Calculated properties

## InGaZnO4 in the amorphous phase, Zn atom (bonded to 4 O; 3.32 Å from the defect) at interstitial H (charge -1; as H on metal; nearest metals Zn at 1.7 Å, Zn at 1.7 Å, Zn at 2.6 Å, Zn at 2.8 Å and Zn at 3.3 Å)
r2SCAN meta-GGA results
remark: not checked against measurements; a learned potential made the glass; usually not the lowest form at this charge; includes a lasting rearrangement of the glass; without the cell's charged background, about 0.2 eV higher per unit of positive charge; with the core hole its sign may differ
Zn 1s binding energy shift in the initial-state approximation, relative to the Zn mean in the pristine film: 0.08 eV
Zn 1s BE shift (initial state only, same atom, defective minus pristine): 0.00 eV